[DFT (PBEsol)] monoclinic SnPt3S3Se3Te2 (Pm, #6): mean Pt–neighbor distance (6 nearest neighbors) = 2.489 Å, mean Sn–neighbor distance (6 nearest neighbors) = 2.797 Å
[DFT (PBE)] LaNi4Pt (Cmmm): mean Pt–neighbor distance (6 nearest neighbors) = 2.605 Å